Q: What does DFT (r2SCAN) give for S at the asymmetric 52.2° grain boundary (3 -4 0)/(2 -11 10) (Σ75) in fcc Rh (lowest arrangement found, 3.69 solute atoms per nm²)?
A: The shortest S–Rh interatomic distance is 2.20 angstrom, the average Bader charge of the S solute atoms is -0.32 e and the average Voronoi volume per S solute atom is 12.9 Å^3.